DFT results

GGA-PBE gives GaB3P4 (P-43m) a me* of 0.25 m_e.
GGA-PBE predicts that a neutral In vacancy (VIn) (site 4 of 4) in indium gallium phosphide (In4GaP5) (Cm) (calculated in a cell of 30 atoms) has a max. atomic spin moment ms of 0.120 Bohr magnetons.
DFT-LDA predicts that Mn2TiZrSr4O12 (I4/mmm) (remark: not the ground state) has a V/N of 12 Å³/atom.
r²SCAN gives Al2GaInAs2Sb2 (Fmm2) a V/N of 27 Å³/atom.